Simulation summary

Crystal & Space group & Theory & Density of electronic states at εF [per eV per atom] \\
\hline
trigonal TiTaTe4 & P-3m1, no. 164 & r2SCAN+rVV10 & 0.60 \\
monoclinic BaPtP2 & P2/m, no. 10 & r2SCAN meta-GGA & 0.091 \\
trigonal FeCo & P-3m1, no. 164 & r2SCAN meta-GGA & 0.42 \\
SrRhZn & Pnma & r2SCAN meta-GGA & 0.43 \\
rhombohedral Mg4Pd2Cu & R-3m, no. 166 & r2SCAN meta-GGA & 0.37 \\
tetragonal ScRhIrSi2 & I-4m2, no. 119 & r2SCAN meta-GGA & 0.40 \\
orthorhombic Mg8In3Bi2 & Cmmm, no. 65 & r2SCAN meta-GGA & 0.32 \\
orthorhombic Ta3W & Cmcm, no. 63 & r2SCAN meta-GGA & 0.89 \\
orthorhombic LaNiCuIn5 & Imm2, no. 44 & r2SCAN meta-GGA & 0.37 \\
cubic PdPtCu2 & Fm-3m, no. 225 & r2SCAN meta-GGA & 0.96 \\
cubic CaZn13 & Fm-3c, no. 226 & r2SCAN meta-GGA & 0.15 \\
monoclinic Sn6SbTe3S2 & C2/m, no. 12 & r2SCAN+rVV10 & 0.33 \\
tetragonal TiTaPd2 & P4/mmm, no. 123 & r2SCAN meta-GGA & 0.74 \\
tetragonal Ta2Pd9Au & P4/mmm, no. 123 & r2SCAN meta-GGA & 0.20 \\
RbNp2Cl8 & P-1 & r2SCAN+U & 0.45 \\
tetragonal TiRh5P & P4/mmm, no. 123 & r2SCAN meta-GGA & 0.52 \\
orthorhombic MgRuP & Pnma, no. 62 & r2SCAN meta-GGA & 0.40 \\
orthorhombic Ca2In5Sn & Pbam, no. 55 & r2SCAN meta-GGA & 0.45 \\
orthorhombic Eu2SiN3 & Cmce, no. 64 & r2SCAN meta-GGA & 0.93 \\
tetragonal Ca2NiPdN & P4/mmm, no. 123 & r2SCAN meta-GGA & 0.36 \\
tetragonal HfCuAu & P4/mmm, no. 123 & r2SCAN meta-GGA & 0.31 \\
monoclinic MnTaTe4 & C2/m, no. 12 & r2SCAN+rVV10 & 0.37 \\
tetragonal Y2Pt3AuAl4 & P-4m2, no. 115 & r2SCAN meta-GGA & 0.55 \\
monoclinic Sc5HfN4 & C2/m, no. 12 & r2SCAN meta-GGA & 0.33 \\